Calculated properties

At the r²SCAN level, Sc2SbTe (P63/mmc) shows a volume of 26 Å³/atom.
At the r²SCAN level, BiK₈Na₄P₂Sb (Imm2, orthorhombic) shows a formation energy of -0.5 eV/atom.